- CoNi2Au6Ga6 (space group R3): BEEF-vdW computed band-gap energy 0.00 eV
- Ag₃Al, (112̄0)-oriented film, about 9 Å thick, with gold in place of the outermost silver: HSE12s (remark: doubtful) vacuum work function 4.69 eV
- K₂PdF₄ (space group P4/mmm, tetragonal), V_Pd⁰ center, supercell size: 28 atoms: hybrid DFT (HSE06) (remark: doubtful) computed maximum bandgap in the neighbourhood of the Fermi energy 2.335 eV
- Sr₃Cu₂Zn₂Sb₄ (space group P3̄m1, trigonal), Mg_Cu center, 1-in-8 replacement: DFT (r2SCAN) unit-cell parameter a 4.554 Å, lattice constant c 16.47 Å, mean distance between the dopant and its 3 nearest neighbours 2.723 Å, volume change per atom 1.097 %
- Ta₂Ru₅Rh (space group Amm2, orthorhombic): r2SCAN+SOC (remark: doubtful: it includes the strain energy of another functional's geometry) formation energy per atom -0.27 eV atom⁻¹
- MgSc₃Fe₈ (space group R3m, rhombohedral), V_Sc⁰ center (next to 12 Fe, 3 Mg and 1 Sc), supercell size: 36 atoms: r2SCAN+rVV10 D(E) averaged from about 0.4 eV below to about 0.4 eV above EF 0.757 states/eV per atom, spin polarisation near the Fermi level -53.02 %, total magnetization of the cell 50.28 Bohr magnetons, largest local spin magnetic moment μ_spin 2.655 Bohr magnetons
- NiAuIn₂(112̄0) surface (space group P3̄m1, trigonal), 6.2 Å thick film: r2SCAN+SOC (remark: doubtful) D(E) averaged from about 0.2 eV below to about 0.2 eV above EF 0.470 states/eV per atom
- ordered NbW₀.₅Mo₀.₅, (110)-oriented film, about 9 Å thick, with tantalum in place of the outermost molybdenum: DFT (r2SCAN) vacuum work function 4.72 eV
- TiS₃ (space group P2₁/m, monoclinic), Co_S center (site 3 of 3), 1-in-24 replacement: r2SCAN+rVV10 total magnetization of the cell 1 Bohr magnetons, largest local spin magnetic moment μ_spin 1.819 Bohr magnetons
- HfIr₂In(100) surface (space group I4/mmm, tetragonal), 4.3 Å thick film: r2SCAN+D3(BJ)+SOC vacuum work function 4.32 eV
- RuIrCo₃(010) surface (space group Imm2, orthorhombic), 5.3 Å thick film: DFT (PBEsol) surface energy per unit area 3.23 J m⁻²
- Zr₃Ti₃CoSe₂ (space group P31m, trigonal), Co_Zr⁰ center, 27-atom cell, chemical potentials of the pure elements: MACE-MPA-0 (machine-learned potential) energy of formation 1.44 eV